{"compound": "hexagonal GaRh3CaGe", "space_group": "P-6m2", "system": "Li on the Ga site (Li_Ga), 1 out of 6", "method": "DFT-PBEsol", "substitution energy [eV]": 1.69}
{"compound": "tetragonal AlPt5Mg4", "space_group": "P4/mmm", "system": "Zn on the Al site (Zn_Al), 1 out of 4", "method": "PET-OMat-S (machine-learned potential)", "substitution energy [eV]": 0.93}
{"compound": "orthorhombic Cu2SiSe3", "space_group": "Cmc21", "system": "Bi on the Si site (Bi_Si), 1 out of 6", "method": "r2SCAN+D4", "remark": "doubtful: it includes the strain energy of another functional's geometry", "substitution energy [eV]": 1.26}
{"compound": "monoclinic Ti2WSiC4", "space_group": "Pm", "system": "P on the C site (P_C) (next to 1 Si, 2 Ti and 1 W), 1 out of 16", "method": "PET-OMat-S (machine-learned potential)", "substitution energy [eV]": 0.01}
{"compound": "monoclinic SnSi2", "space_group": "P2/m", "system": "As on the Si site (As_Si) (site 2 of 4), 1 out of 16", "method": "DFT-HSE06", "remark": "doubtful: it includes the strain energy of another functional's geometry", "substitution energy [eV]": 0.26}
{"compound": "tetragonal FeNaCs2Br6", "space_group": "I4/mmm", "system": "Ba on the Cs site (Ba_Cs), 1 out of 6", "method": "DFT-HSE06", "remark": "not the ground state; doubtful: it includes the strain energy of another functional's geometry", "substitution energy [eV]": -2.20}
{"compound": "HfNiCuIn", "space_group": "F-43m", "system": "Ti substituting for Hf, 1 in 8", "method": "DFT-PBEsol", "substitution energy [eV]": 0.32}
{"compound": "orthorhombic Ag2TeSe4", "space_group": "Pbam", "system": "As on the Se site (As_Se) (2-fold site), 1 out of 16", "method": "DFT (LDA)", "remark": "doubtful: it includes the strain energy of another functional's geometry", "substitution energy [eV]": -0.04}
{"compound": "rhombohedral In2Ti5N3", "space_group": "R-3m", "system": "Pb on the In site (Pb_In), 1 out of 8", "method": "DFT (LDA)", "remark": "doubtful: it includes the strain energy of another functional's geometry", "substitution energy [eV]": 0.58}
{"compound": "tetragonal HgMgSi2P4", "space_group": "I-4", "system": "Cd on the Hg site (Cd_Hg), 1 out of 5", "method": "r2SCAN+SOC", "remark": "doubtful: it includes the strain energy of another functional's geometry", "substitution energy [eV]": -0.54}
{"compound": "MgSc2GeO6", "space_group": "R3", "system": "Y substituting for Sc (site 1 of 2), 1 in 14", "method": "vdW-DF-cx", "remark": "doubtful: it includes the strain energy of another functional's geometry", "substitution energy [eV]": 0.31}
{"compound": "cubic BiInAg4", "space_group": "F-43m", "system": "Mg on the In site (Mg_In), 1 out of 4", "method": "DFT-PBEsol", "remark": "doubtful", "substitution energy [eV]": -0.39}
{"compound": "trigonal CV2", "space_group": "P-3m1", "system": "P on the C site (P_C), 1 out of 9", "method": "DFT-PBEsol", "substitution energy [eV]": 1.68}
{"compound": "Ga3Al2P2As3", "space_group": "C2", "system": "Sn substituting for Ga (next to 3 As and 1 P), 1 in 9", "method": "r2SCAN+rVV10", "remark": "doubtful: it includes the strain energy of another functional's geometry", "substitution energy [eV]": 1.92}
{"compound": "monoclinic MoWV2Si8", "space_group": "P2/m", "system": "Hf on the vanadium site (Hf_V) (site 2 of 2), 1 out of 4", "method": "r2SCAN+SOC", "substitution energy [eV]": 0.83}
{"compound": "hexagonal PtCa2Ge3", "space_group": "P6/mmm", "system": "Ga on the Ge site (Ga_Ge), 1 out of 12", "method": "r2SCAN+SOC", "remark": "doubtful: it includes the strain energy of another functional's geometry", "substitution energy [eV]": 0.09}